Computed values

- CaB2C2 (I4/mcm), Ca self-interstitial: HSE06 hybrid DFT (remark: further charges may be stable) (2+/+) CTL above the VBM 0.90 eV, (2+/+) CTL below the CBM 0.10 eV, (+/0) CTL above the VBM 0.97 eV, (+/0) CTL below the CBM 0.03 eV
- Sr2V0.733Rh0.267O4 (I4/mmm), random-alloy phase: r2SCAN+U site-averaged size of the atomic-sphere spin moment on vanadium 0.51 Bohr magnetons